{"compound": "NH3-aided reaction of liquid water with Si(SiH3)3-Br (a cluster model of silicon after a halogen etch) that breaks the Si-Br bond", "system": "microsolvated by 3 additional H2O, c(etchant) = 1 mol/L, direct path without an adduct", "method": "ωB97M-V/SMD//B3LYP-D4", "remark": "this method missed its lab check; the change with temperature is unreliable; rough, as its top isn't a saddle", "Gibbs free energy barrier at 80 °C (largest rise from the reactants or any preceding minimum) [kJ mol⁻¹]": 39.8, "base-10 logarithm of the per-bond Eyring rate in s⁻¹ at 80 °C and an etchant concentration of 1 mol L⁻¹": 7.0}
{"compound": "(0001)-oriented β-Si3N4 whose surface, originally holding 6.0 F and 6.0 NH per nm², has lost 2.0 N/nm² and gained 3 F for every N lost", "system": "periodic surface cell, 1.50 nm² in area", "method": "RPBE//r2SCAN+rVV10", "remark": "a rebuilt layer, which a real surface needn't reach", "vacuum level shift relative to the unmodified surface, referenced to the electrostatic potential deep in the slab [eV]": 0.55}
{"compound": "interstitial H in amorphous In-Ga oxide (In:Ga = 3:1)", "system": "charge -1, as a hydroxyl whose O is bonded to In at 2.17 Å, In at 2.32 Å, In at 2.37 Å, with the next O 2.04 Å from H", "method": "r2SCAN", "remark": "a learned potential made the glass; this method's wavenumbers just missed their lab check", "harmonic O–H stretch wavenumber [cm-1]": 3524, "O–H bond distance [angstrom]": 0.978, "q_Bader(H) [e]": 0.60}
{"compound": "non-polar orthorhombic HfO2 (space group Pbcn) doped with 12.5 cat.% Bi and charge-balanced by oxygen vacancies on 3.12% of oxygen sites", "system": "no applied stress, one SQS realization with cell contents Hf28Bi4O62", "method": "r2SCAN", "remark": "not checked against measurements", "minimum pseudocubic lattice parameter [angstrom]": 4.962, "intermediate pseudo-cubic cell parameter [angstrom]": 5.254, "long-axis lattice parameter of the pseudocubic cell [angstrom]": 5.741}
{"compound": "the gas-phase dissociative electron attachment e⁻ + SiCl(NH2) → Si(NH2) + Cl⁻", "method": "CCSD(T)//ωB97X-D3(BJ)", "remark": "not checked against measurements", "reaction threshold energy from thermochemistry at 0 K [eV]": 0.95}
{"compound": "dissociative ionization of gas-phase SiH3(NH2) by electron impact to give SiH2(NH2)⁺ + H + 2e⁻", "method": "B2GP-PLYP-D3(BJ)//ωB97X-D3(BJ)", "remark": "not checked against measurements", "reaction threshold energy from thermochemistry at 0 K [eV]": 10.39}
{"compound": "cyclo-[CCHCHCHCH] on Al-terminated Al3Ta(110)", "method": "rev-vdW-DF2", "minimum adsorbate–surface C–Al distance [angstrom]": 1.99, "d_max(C-C) within the adsorbate [angstrom]": 1.48, "length of the C–H bond in the adsorbed state [angstrom]": 1.09}
{"compound": "α-quartz silica", "system": "B–Cu defect pair (B_Si–Cu_i), charge 0, C1 symmetry, local vibrational mode: the 3rd highest of 4, mostly of atoms other than the defect's B, in a phonon gap", "method": "r2SCAN", "remark": "its lab check passed, but had no case like this", "isotopic shift Δν in the harmonic approximation (¹⁰B relative to ¹¹B at the B atom of the defect) [cm-1]": 2.5}
{"compound": "dissociation of aqueous [Ta(C6H6O7)(OH)3(H2O)] into [Ta(C6H5O7)(OH)3]⁻, H⁺ and H2O", "system": "ligand, in any protonation state: citrate", "method": "r2SCAN-D4/SMD//B3LYP-D4 with 12 explicit outer waters", "remark": "the same calculation in ωB97M-V/SMD missed its lab check; the method's mean absolute error on like measurements is 2.6 log units", "pKa (25 °C)": -3.4}
{"compound": "SnCl3Br⁻(g) → SnCl2Br⁻(g) + Cl(g)", "method": "ωB97M-V//ωB97X-D3(BJ)", "remark": "not checked against measurements", "0 K dissociation energy [eV]": 1.98}
{"compound": "free-standing HfO2 slab (parent phase: polar orthorhombic Pca21, orientation: (110), cation layers: 8)", "system": "polar axis along c, 1 NH3 adsorbed on each surface per 36 Å² cell", "method": "one-shot HSE06 on r2SCAN+rVV10 orbitals and geometries", "remark": "this method missed its lab check; sensitive to the arrangement of H; the k-mesh can miss a band edge", "ionisation potential from the bulk valence band maximum averaged over the two faces [eV]": 7.08}
{"compound": "bare W(110) surface", "system": "Mo(CO)6 adsorbed on a full inhibitor layer of 2,2,6,6-tetramethyl-3,5-heptanedione (enol) (bound by Hthd → C11H19O2* + ½ H2; 1.3 per nm²), at a gas pressure of 10 Pa, in a 1.48 nm² simulation cell", "method": "transition-state theory on r2SCAN+rVV10", "remark": "not checked against measurements; it binds more strongly between the inhibitors; its electronic state is in doubt; with estimated vibrations", "log₁₀ of the equilibrium fractional surface coverage of the undissociated molecule at 250 °C, reactions excluded": -8.2}
{"compound": "Ir(111), with a quarter layer of O in fcc hollows (2×2)", "system": "Br atom (bonded to Br, and to Ir of the surface) of intact adsorbed Br2, coverage 0.98 per nm²", "method": "RPBE ΔSCF on r2SCAN+rVV10 geometries", "remark": "at best metastable, as a reacted form is lower", "binding energy of the Br 3d5/2 photoemission line (zero at the Fermi level, calibrated using one measured line) [eV]": 68.91}
{"compound": "gas-phase dissociative ionization e⁻ + Ir(CO)(CNMe) → Ir(CO)⁺ + CNMe + 2 e⁻", "system": "CNMe: methyl isocyanide", "method": "r2SCAN-D4//ωB97X-D3(BJ)", "remark": "not checked against measurements", "reaction threshold energy from thermochemistry at 0 K [eV]": 11.24}
{"compound": "the gas-phase dissociation SnClBr → SnBr + Cl", "method": "B2GP-PLYP-D3(BJ)//ωB97X-D3(BJ)", "remark": "not checked against measurements", "BDE at 0 K [eV]": 3.87}
{"compound": "metal-ferroelectric-metal stack of (111)-oriented Pca2_1 HfO2 and Cu(111) electrodes at zero bias", "system": "6 cation planes thick, fcc Cu strained to fit the film, abrupt single-domain model, polarization counted from cubic fluorite, at the interface that the polarization points toward", "method": "r2SCAN+rVV10", "remark": "not checked against measurements; the electrode is strained by up to 6.2%; an electrode reconstructed", "areal density of O(film)–Cu(electrode) contacts [per nm²]": 6.7, "shortest O(film)–Cu(electrode) distance [angstrom]": 2.05, "mean contact distance d(O_film–Cu_electrode) [angstrom]": 2.08, "areal density of Hf(film)–Cu(electrode) contacts [per nm²]": 31.2, "shortest Hf(film)–Cu(electrode) distance [angstrom]": 2.79, "mean contact distance d(Hf_film–Cu_electrode) [angstrom]": 3.24}